First-principles data

Compound & Functional & Remark & WF_eff [eV] \\
\hline
crystalline Zr on amorphous HfSiO4 & r2SCAN & a learned potential made the glass; this method failed its lab check & 3.813 \\
crystalline Zr$_{3}$TaN$_{4}$/amorphous ZrO$_{2}$ interface, with 2 O/nm² at the interface & r2SCAN & a learned potential made the glass; this method failed its lab check & 3.725 \\
largely disordered Ba on amorphous ZrO2 with 2 O/nm² between them & r2SCAN & a learned potential made the glass; this method failed its lab check & 3.570 \\
crystalline W$_{3}$VC$_{4}$/amorphous Al$_{2}$O$_{3}$ interface, with 2 O/nm² at the interface & r2SCAN & a learned potential made the glass; this method failed its lab check & 4.870 \\
crystalline Nb$_{3}$YC$_{4}$/amorphous Al$_{2}$O$_{3}$ interface, with 2 O/nm² at the interface & r2SCAN & a learned potential made the glass; this method failed its lab check & 3.683 \\
crystalline Ir on amorphous HfSiO4 with 4.5 O/nm² between them & r2SCAN & a learned potential made the glass; this method failed its lab check & 5.946 \\
crystalline Ru3Os on amorphous Al2O3 with 4.5 O/nm² between them & r2SCAN & a learned potential made the glass; this method failed its lab check & 5.368 \\
crystalline PdRe/amorphous ZrO$_{2}$ interface & r2SCAN & a learned potential made the glass; this method failed its lab check & 4.364 \\
crystalline TaTiN2 on amorphous Al2O3 with 7 O/nm² between them & r2SCAN & a learned potential made the glass; this method failed its lab check & 5.564 \\
largely disordered Ti3Ni on amorphous HfO2 with 7 O/nm² between them & r2SCAN & a learned potential made the glass; this method failed its lab check & 3.521 \\
NiW/amorphous Al$_{2}$O$_{3}$ interface & r2SCAN & a learned potential made the glass; this method failed a lab check: effective work function on HfO₂ & 4.197 \\
crystalline Ti$_{3}$Pt/amorphous Al$_{2}$O$_{3}$ interface, with 4.5 O/nm² at the interface & r2SCAN & a learned potential made the glass; this method failed its lab check & 3.930 \\
crystalline W3TaN4 on amorphous Al2O3 with 2 O/nm² between them & r2SCAN & a learned potential made the glass; this method failed its lab check & 5.320 \\
largely disordered BeIr on amorphous Al2O3 with 7 O/nm² between them & r2SCAN & a learned potential made the glass; this method failed its lab check & 4.692 \\
La$_{3}$V/amorphous ZrO$_{2}$ interface & r2SCAN & a learned potential made the glass; this method failed a lab check: effective work function on HfO₂ & 3.645 \\
crystalline Mo$_{3}$TaN$_{4}$/amorphous ZrO$_{2}$ interface, with 4.5 O/nm² at the interface & r2SCAN & a learned potential made the glass; this method failed its lab check & 4.792 \\
Hf/amorphous HfO$_{2}$ interface & r2SCAN & a learned potential made the glass; this method failed a lab check: effective work function on HfO₂ & 3.453 \\
crystalline RuTi/amorphous Al$_{2}$O$_{3}$ interface, with 2 O/nm² at the interface & r2SCAN & a learned potential made the glass; this method failed its lab check & 4.160 \\
Pt$_{3}$Ta/amorphous HfO$_{2}$ interface & r2SCAN & a learned potential made the glass; this method failed a lab check: effective work function on HfO₂ & 4.534 \\
Mn/amorphous HfO$_{2}$ interface & r2SCAN & a learned potential made the glass; this method failed a lab check: effective work function on HfO₂ & 4.040 \\
In$_{3}$La/amorphous HfO$_{2}$ interface & r2SCAN & a learned potential made the glass; this method failed a lab check: effective work function on HfO₂ & 3.425 \\
largely disordered VZr/amorphous HfO$_{2}$ interface, with 7 O/nm² at the interface & r2SCAN & a learned potential made the glass; this method failed its lab check & 3.435 \\
crystalline Pt/amorphous HfSiO$_{4}$ interface, with 4.5 O/nm² at the interface & r2SCAN & a learned potential made the glass; this method failed its lab check & 6.380 \\
crystalline HfNbN$_{2}$/amorphous ZrO$_{2}$ interface, with 4.5 O/nm² at the interface & r2SCAN & a learned potential made the glass; this method failed its lab check & 4.420 \\